DFT results

crystal	case	theory	remark	Ni 2p3/2 CLS relative to the substrate component [eV]
bare NiSi(010), in the setting Pnma, whose b is the shortest axis	surface Ni atom (bonded to 4 Si, and to Mo of the adsorbate; 0.1 Å above the adsorbate-free surface's top heavy atom) beside reacted Mo(CO)6 (split into C5MoO5 (on Ni and Si) and CO (on Ni)), coverage 0.89 per nm²	RPBE ΔSCF on r2SCAN+rVV10 geometries	its lab check passed, but had no case like this; the thin slab distorts; the surface is metastable, as it has a lower form; other products may be lower	-0.78